Simulation summary

Calculations on a (001) slab of cubic Fe (space group Fm-3m, no. 225) (slab thickness = 13.6 Å) with LDA (remark: doubtful) yield a DOS within ~0.2 eV of E_F of 1.854 states/eV per atom.

In the lab, undoped O2Ti (phase not stated) shows a band gap of 3.2 eV (bulk). With HSE06, we obtain for substitutional tin on the titanium site in orthorhombic O2Ti (space group Pnma, no. 62) (substituted fraction x = 1/8) a theoretical maximum gap around the Fermi energy of 4.418 eV and a theoretical energy gap between occupied and unoccupied states of 4.418 eV.

With r2SCAN, we obtain for the (001) surface of Ni3In2Sb2 (space group C2/m) (14.9 Å film) a theoretical band gap of 0.0 eV.

In the lab, bulk GaP (zincblende, F-43m) shows a band gap of 2.27 eV (300 K). With r2SCAN, we obtain for a (110) slab of GaP (slab thickness = 3.8 Å) a theoretical band gap of 2.1 eV.

Calculations on a (11-20) slab of δ-NW (space group P-6m2, no. 187) (slab thickness = 10.0 Å) with PBEsol yield a ⟨d_NN⟩ of 2.137 Å, a slab thickness d between the centres of the outermost atoms of 8.401 Å and a closest atom–atom distance of 2.093 Å.

When bulk SeZn (F-43m) is measured, the band gap is 2.69 eV (bulk, UV-Vis absorption). With HSE06@PBE, we obtain for a (110) slab of SeZn (slab thickness = 8.0 Å) a theoretical band gap of 2.9 eV.

Calculations on a (11-20) slab of rhombohedral GeN2Zn (space group R3m, no. 160) (slab thickness = 4.8 Å) with vdW-DF2 yield an electron affinity (EA) of 5.4 eV.

With PBEsol, we obtain for substitutional indium on the tin site (site 8 of 10) in triclinic GeSn5 (space group P1, no. 1) (substituted fraction x = 1/20) an a of 4.512 Å, a lattice parameter b of 7.851 Å, a lattice constant c of 11.99 Å, an avg. dopant–NN distance (4 neighbors) of 2.774 Å and a relative change in mean atomic volume of -0.306 %.

Calculations on a neutral tungsten-site vacancy (site 2 of 2) in rhombohedral Ta3W4 (space group R3, no. 146) (35-atom supercell) with r²SCAN+D3(BJ) yield a DOS within ~0.4 eV of E_F of 0.640 states/eV per atom.

Calculations on a (010) slab of orthorhombic B4FeNi3 (space group Amm2, no. 38) (slab thickness = 7.1 Å) with PBEsol yield an electron work function of 5.0 eV.

With PBEsol, we obtain for a free-standing 2D crystal of Bi2SnTe4 an electron affinity (EA) of 4.4 eV.

Calculations on a neutral selenium-site vacancy in rhombohedral MgPbSeTe (space group R3m, no. 160) (relative to the pure elements, supercell of 28 atoms) with PBE (remark: doubtful) yield a formation energy of 2.5 eV.